Within PBEsol, Al1 In1 O3 in C2/m is found to have a volume of 11.8 Å³ per atom.

pyrite-type PtP2 (001) (11.4 Å film) was studied in PBEsol, where its ionization energy equals 5.42 eV.